Simulation summary

crystal, symmetry, system, method, work function Φ [eV], measured
orthorhombic Al1 Pt2 Sc3, "Immm, no. 71", "(100)-oriented surface, 5.3 Å thick film", DFT-PBEsol, 3.60, -
tetragonal Cu1 Mo1 Ti2, "P4/mmm, no. 123", "(110)-oriented surface, 6.7 Å thick film", DFT (LDA), 4.24, -
tetragonal Al1 Mg2 Zn2, "P4/mbm, no. 127", "(100)-oriented surface, 9.9 Å thick film", N12, 3.36, -
hexagonal Ta, "P63/mmc, no. 194", "(0001)-oriented surface, 13.7 Å thick film", r2SCAN+D3(BJ)+SOC, 3.29, Ta (Im-3m): work function 4.19 eV (thermionic)
tetragonal Ag8 Sb1, "I4/mmm, no. 139", "(110)-oriented surface, 12.3 Å thick film", r2SCAN+SOC, 4.24, -
hexagonal Pd1 Sn1 Zr1, "P63/mmc, no. 194", "(11-20)-oriented surface, 9.3 Å thick film", DFT-r2SCAN, 4.42, -
tetragonal P1 Sc1 Sr1, "P4/nmm, no. 129", "(100)-oriented surface, 22.9 Å thick film", DFT-HSE06, 3.11, -
monoclinic Au1 Pd4 Sn1, "C2/m, no. 12", "(100)-oriented surface, 12.5 Å thick film", DFT-HSE06, 4.39, -